DFT results

We ran PBEsol ΔSCF on r²SCAN+rVV10 geometries on a surface O atom (bonded to Hf, and to Ti of the adsorbate; level with the adsorbate-free surface's top heavy atom) beside the adsorbed product of the step O-H* + O-Ti(OiPr)3* → (O)2Ti(OiPr)2* + iPrOH (earlier: Ti(OiPr)4 binds at O-H and loses OiPr as iPrOH) on hydroxylated monoclinic HfO2(-111), with 2.3 terminal OH and 2.3 bridging OH per nm² (coverage 0.76 per nm²) (remark: its lab check passed, but had no case like this; the product may have lower forms) and found that its O 1s core ionization energy (relative to the vacuum level of the surface with no adsorbate, calibrated using one experimental peak) is 534.89 eV and its ΔBE(O 1s) vs. the substrate peak is -0.46 eV.
We ran HSE06 ΔSCF on r²SCAN+rVV10 geometries on an O atom (bonded to C and Zr; accepting an H bond from O; one of 4 alike) of intact adsorbed Zr(OEt)4 on hydroxylated α-cristobalite SiO₂(101) (single silanols, 4.9 OH/nm²) (adsorbate coverage of 0.61 per nm²) (remark: its lab check passed, but had no case like this) and found that its O 1s core ionization energy (relative to the vacuum level of the surface with no adsorbate, calibrated using one experimental peak) is 536.50 eV and its ΔBE(O 1s) vs. the substrate peak is -1.45 eV.